Simulation summary

crystal; case; method; remark; result
single O vacancy near where Al₂O₃ meets the Ga-terminated (001) face of GaAs; 5.9 Å into the amorphous Al2O3 from interface 2, the lower cation-terminated (001) face of GaAs against Al2O3, at a site bonded to 3 Al; TASK; "one site in one model; one charge is only metastable; includes a wider rearrangement of the stack; a lower structure may be missing; the same calculation in HSE06 missed its lab check"; trap energy ET − EV for the +2/+1 transition, with respect to the GaAs valence band 2.39 eV
O at the site of an arsenic dangling bond with three Ga neighbours, near the interface of a HfO₂ on GaAs(110) stack; 1.1 Å into the GaAs from interface 2, lower (110) face of GaAs against HfO₂; TASK; "one site in one model; a metastable level in HSE06; includes a wider rearrangement of the stack; the carrier is trapped on other atoms nearby; the same calculation in HSE06 missed its lab check"; trap energy ET − EV for the 0/-1 transition, with respect to the GaAs valence band 0.76 eV